Task: estimate the r2SCAN result for Ti3C2O (P63/mmc).
Answer: volume per atom 10.1 Å³/atom